Simulation summary

According to r²SCAN+rVV10, monoclinic Hf₂₄Rb₅Cl₂₉ (#12) has a magnetic moment per atom of 0.00 μB per atom.

At the r²SCAN+rVV10 level, monoclinic Cs₂SiSb₂ (#15) shows a magnetic moment per atom of 0.00 μB per atom.

According to DFT-HSE06, orthorhombic AlCu₂Si₂As₃Se₂ (#44) has a magnetic moment per atom of 0.00 μB per atom.

At the r²SCAN+rVV10 level, Y4BiS2 (Cmcm) shows a magnetic moment per atom of 0.00 μB per atom.

According to DFT-r2SCAN, Na3B3Te2O12 (Ia-3d) has a magnetic moment per atom of 0.00 μB per atom.

According to DFT-r2SCAN, triclinic GaAgSi₃H₂Cl₃ (#2) has a magnetic moment per atom of 0.00 μB per atom.

According to DFT-r2SCAN, tetragonal MnAgS₂ (#122) has a magnetic moment per atom of 1.00 μB per atom.

According to DFT-r2SCAN, γ-V₂NaO₅ has a magnetic moment per atom of 0.00 μB per atom.

At the DFT-r2SCAN level, orthorhombic Ni₄CoSb₄Te (#63) shows a magnetic moment per atom of 0.00 μB per atom.

According to HSE06+D3, trigonal Al₂GeS₄ (#157) has a magnetic moment per atom of 0.00 μB per atom.

At the DFT-r2SCAN level, trigonal Sc₄N₃Br (#156) shows a magnetic moment per atom of 0.05 μB per atom.

According to DFT-r2SCAN, rhombohedral Be₄ScC₂N (#160) has a magnetic moment per atom of 0.00 μB per atom.